{"formula": "Lu₂Si₂O₇", "sg": "No. 14", "case": "(010)-oriented surface, top layer O, then O and Lu", "xc": "r2SCAN meta-GGA", "out-of-plane displacement of outer oxygen atoms (positive away from the slab centre) [Å]": -0.01}
{"formula": "AgBiF₄", "sg": "No. 141", "case": "(101)-oriented surface, top layer half a plane of F, then Ag", "xc": "r2SCAN meta-GGA", "out-of-plane displacement of outer fluorine atoms (positive away from the slab centre) [Å]": -0.25}
{"formula": "BaLa₂PdO₅", "sg": "No. 127", "case": "(100)-oriented surface, top layer La, then 2 O", "xc": "r2SCAN meta-GGA", "out-of-plane displacement of outer lanthanum atoms (positive away from the slab centre) [Å]": -0.20}
{"formula": "Ba3CdTa2O9", "sg": "P-3m1", "case": "(0001) surface, ending in half a plane of Cd over Ba", "xc": "r2SCAN meta-GGA", "out-of-plane displacement of outer cadmium atoms (positive away from the slab centre) [Å]": -0.30}
{"formula": "Sr₃Ga₂O₆", "sg": "No. 139", "case": "(001)-oriented surface, top layer O, then Sr", "xc": "r2SCAN meta-GGA", "out-of-plane displacement of outer oxygen atoms (positive away from the slab centre) [Å]": 0.00}
{"formula": "NaAgF₄", "sg": "No. 140", "case": "(112)-oriented surface, top layer F, then 2 F", "xc": "r2SCAN meta-GGA", "out-of-plane displacement of outer fluorine atoms (positive away from the slab centre) [Å]": -0.03}
{"formula": "LaPdO₃", "sg": "No. 62", "case": "(100)-oriented surface, top layer 2 O, then La", "xc": "r2SCAN meta-GGA", "out-of-plane displacement of outer oxygen atoms (positive away from the slab centre) [Å]": -0.27}
{"formula": "LaAg(SeO4)2", "sg": "P-1", "case": "(001) surface, ending in O over O and O", "xc": "r2SCAN meta-GGA", "out-of-plane displacement of outer oxygen atoms (positive away from the slab centre) [Å]": 0.04}
{"formula": "YCu₄In", "sg": "No. 216", "case": "(110)-oriented surface, top layer half a plane of Cu, then YCu₂In", "xc": "r2SCAN meta-GGA", "out-of-plane displacement of outer copper atoms (positive away from the slab centre) [Å]": -0.30}
{"formula": "chalcopyrite InGaP₂", "case": "(101)-oriented surface, top layer half a plane of P, then In", "xc": "r2SCAN meta-GGA", "out-of-plane displacement of outer phosphorus atoms (positive away from the slab centre) [Å]": -0.35}
{"formula": "CuSb₂F₁₂", "sg": "No. 2", "case": "(001)-oriented surface, top layer F, then F and SbF", "xc": "r2SCAN+rVV10", "out-of-plane displacement of outer fluorine atoms (positive away from the slab centre) [Å]": 0.01}
{"formula": "CaSeO₃", "sg": "No. 14", "case": "(101̄)-oriented surface, top layer O, then O and CaO", "xc": "r2SCAN meta-GGA", "out-of-plane displacement of outer oxygen atoms (positive away from the slab centre) [Å]": -0.01}
{"formula": "YTi₂Al₄", "sg": "No. 139", "case": "(100)-oriented surface, top layer 2 Al, then YTi₂", "xc": "r2SCAN meta-GGA", "out-of-plane displacement of outer aluminum atoms (positive away from the slab centre) [Å]": -0.04}
{"formula": "Ga₄SnO₈", "sg": "No. 12", "case": "(711̄)-oriented surface, top layer Ga₄SnO₈, then Ga₄SnO₈", "xc": "r2SCAN meta-GGA", "out-of-plane displacement of outer tin atoms (positive away from the slab centre) [Å]": -0.24}
{"formula": "Sc4AsS2", "sg": "Cmcm", "case": "(130) surface, ending in ScAs over 2 Sc", "xc": "r2SCAN meta-GGA", "out-of-plane displacement of outer arsenic atoms (positive away from the slab centre) [Å]": 0.06, "out-of-plane displacement of outer scandium atoms (positive away from the slab centre) [Å]": -0.24}
{"formula": "Y₃Pt₂Ga₉", "sg": "No. 71", "case": "(011)-oriented surface, top layer half a plane of Ga, then Ga and Y", "xc": "r2SCAN meta-GGA", "out-of-plane displacement of outer gallium atoms (positive away from the slab centre) [Å]": -0.39}